Computed values

Calculations on Sb3Te4 (R-3m) with r2SCAN+D3(BJ) (remark: doubtful) yield a density of states within about 0.2 eV of the Fermi level of 0.465 states/eV per atom.

Calculations on 1T-niobium(IV) sulfide (uniaxially strained by +1% along [11-20]) with MVS yield a density of states within about 0.2 eV of the Fermi level of 0.612 states/eV per atom and a mean Fermi velocity of 4.461 10⁵ m/s.

Calculations on AgMnSe2 (R3m) with r2SCAN+SOC yield a density of states within about 0.2 eV of the Fermi level of 0.333 states/eV per atom, a largest spin moment on one atom of 3.934 μB and a largest orbital moment on one atom, in size of 0.019 μB.

With HSE06, we obtain for Fe4Ni3Mn (Pmmm) (remark: doubtful: it relaxed to a cell whose proportions differ from the given one's by over 8%) a density of states within about 0.2 eV of the Fermi level of 0.257 states/eV per atom, a spin polarisation near the Fermi level of -17.48 %, a shear modulus (Hill average) of 58.58 GPa, a Young's modulus (Hill average) of 154.7 GPa, a largest spin moment on one atom of 3.991 μB and a Poisson's ratio (Hill average) of 0.321.

With rMS-RPBEl, we obtain for Ti3CoPt2Si3 (P3m1) (remark: doubtful: the average over energy may be far from the value at the Fermi level itself, and can even change the other way) a density of states within about 0.2 eV of the Fermi level of 0.544 states/eV per atom.

With LAK, we obtain for TiNbSn2As2 (P4mm) (under biaxial strain of +3% in the (001) plane) a density of states within about 0.2 eV of the Fermi level of 0.368 states/eV per atom.

Calculations on Hf5In3 (Cmmm) with HSE06 yield a density of states within about 0.2 eV of the Fermi level of 0.573 states/eV per atom.

Calculations on Fe2VCSn (P4/mmm) with LDA (remark: not the ground state) yield a density of states within about 0.2 eV of the Fermi level of 0.960 states/eV per atom, a spin polarisation near the Fermi level of -29.66 % and a largest spin moment on one atom of 1.768 μB.

Calculations on MnFe3Pb4 (R3) with TM yield a density of states within about 0.2 eV of the Fermi level of 0.738 states/eV per atom, a spin polarisation near the Fermi level of -42.25 % and a largest spin moment on one atom of 3.484 μB.

With PBEsol, we obtain for Mn3FePt4 (P4/mmm) (remark: not the ground state) a density of states within about 0.2 eV of the Fermi level of 0.757 states/eV per atom, a spin polarisation near the Fermi level of -7.61 %, a largest spin moment on one atom of 3.653 μB, a magnetocrystalline anisotropy (positive for an easy axis) of 1.981 meV/atom, a magnetocrystalline anisotropy per volume (positive for an easy axis) of 22.51 MJ/m³ and an orbital moment of the most magnetic element of 0.036 μB.

Calculations on OsCl2F6 (R-3) with optB88-vdW+SOC (remark: doubtful: the average over energy may be far from the value at the Fermi level itself, and can even change the other way) yield a density of states within about 0.2 eV of the Fermi level of 0.712 states/eV per atom.

With r2SCAN, we obtain for BaLiSi (P63/mmc) (keeping the BaZnSi lattice) a density of states within about 0.2 eV of the Fermi level of 0.826 states/eV per atom.

With PBEsol, we obtain for ScTi2AlO6 (R3) (on the lattice of ScTi2VO6) a density of states within about 0.2 eV of the Fermi level of 0.441 states/eV per atom, a spin polarisation near the Fermi level of 83.27 % and a largest spin moment on one atom of 0.845 μB.

Calculations on V2GaB (P63/mmc) with v2-sregTM yield a density of states within about 0.2 eV of the Fermi level of 0.359 states/eV per atom.

Calculations on La2Al2Pb3Ge (P3m1) (uniaxially strained by -1.6% along [11-20]) with WC yield a density of states within about 0.2 eV of the Fermi level of 0.533 states/eV per atom.

Calculations on ScCrW4 (Cm) (at p = 6 GPa) with PBEsol yield a density of states within about 0.2 eV of the Fermi level of 0.692 states/eV per atom.

With PBEsol, we obtain for CrSn2 (P6222) a density of states within about 0.2 eV of the Fermi level of 0.719 states/eV per atom, a spin polarisation near the Fermi level of 14.58 % and a largest spin moment on one atom of 2.494 μB.

With LDA, we obtain for Ti2CuAl (Pmmm) (under biaxial strain of +3% in the (001) plane) a density of states within about 0.2 eV of the Fermi level of 0.864 states/eV per atom.

With GAM, we obtain for Y2Ru2Ga3 (C2/m) a density of states within about 0.2 eV of the Fermi level of 0.574 states/eV per atom.

Calculations on RuIrO4 (Cmmm) (+3% [010] uniaxial strain, lateral dimensions fixed) with OFR2 yield a density of states within about 0.2 eV of the Fermi level of 0.485 states/eV per atom, an energy relative to the unstrained cell of 13.78 meV/atom and a uniaxial stress, positive in tension of 13.77 GPa.

With PBEsol, we obtain for CoPtCu5 (R3m) a density of states within about 0.2 eV of the Fermi level of 0.521 states/eV per atom, a spin polarisation near the Fermi level of -35.92 % and a largest spin moment on one atom of 1.615 μB.

With LDA, we obtain for MgZr2Mo (P4/mmm) (uniaxially strained by +0.75% along [001]) a density of states within about 0.2 eV of the Fermi level of 0.991 states/eV per atom and a mean Fermi velocity of 3.112 10⁵ m/s.

Calculations on VWCN (P3m1) (uniaxially strained by +1.6% along [1-100]) with r2SCAN yield a density of states within about 0.2 eV of the Fermi level of 0.532 states/eV per atom, an energy relative to the unstrained cell of 3.200 meV/atom and a uniaxial stress, positive in tension of 6.099 GPa.

Calculations on CoNiPd2 (P-6m2) with PBEsol yield a density of states within about 0.2 eV of the Fermi level of 1.391 states/eV per atom, a spin polarisation near the Fermi level of -77.56 % and a largest spin moment on one atom of 1.962 μB.

With r2SCAN, we obtain for La2AgAuSn4 (Amm2) (on the lattice of La2AgAuGa4) a density of states within about 0.2 eV of the Fermi level of 0.410 states/eV per atom.

Calculations on TaTi2SiC4 (P3m1) with SCAN yield a density of states within about 0.2 eV of the Fermi level of 0.334 states/eV per atom.

With r2SCAN, we obtain for Cu2AgIn4 (R-3m) a density of states within about 0.2 eV of the Fermi level of 0.346 states/eV per atom, a shear modulus (Hill average) of 26.52 GPa, a Young's modulus (Hill average) of 70.72 GPa, an elastic constant C11 of 98.65 GPa, an elastic constant C12 of 57.75 GPa and an elastic constant C13 of 50.70 GPa.

With PBEsol, we obtain for CrB-type niobium monoboride (Cmcm) (under biaxial strain of +0.75% in the (001) plane) a density of states within about 0.2 eV of the Fermi level of 0.247 states/eV per atom, a mean Fermi velocity of 5.860 10⁵ m/s, an energy relative to the unstrained cell of 2.211 meV/atom and a mean in-plane stress, positive in tension of 4.294 GPa.

With PBEsol, we obtain for Sn6Pb2O (P-3m1) a density of states within about 0.2 eV of the Fermi level of 0.583 states/eV per atom.

With PBEsol, we obtain for Si (Pm-3n) (remark: doubtful: the k-mesh, or the interpolation on it, may be too coarse) a density of states within about 0.2 eV of the Fermi level of 0.471 states/eV per atom.

Calculations on CaAuAs (P-6m2) (uniaxially strained by +1.2% along [1-100]) with r2SCAN yield a density of states within about 0.2 eV of the Fermi level of 0.231 states/eV per atom, a mean Fermi velocity of 4.307 10⁵ m/s, an energy relative to the unstrained cell of 0.900 meV/atom and a uniaxial stress, positive in tension of 1.061 GPa.

Calculations on VRuFeIn (F-43m) (keeping the TaRuFeIn lattice) with r2SCAN+SOC (remark: doubtful: the cells may be in different spin or electronic states, so their differences needn't come from the stated change) yield a density of states within about 0.2 eV of the Fermi level of 0.924 states/eV per atom.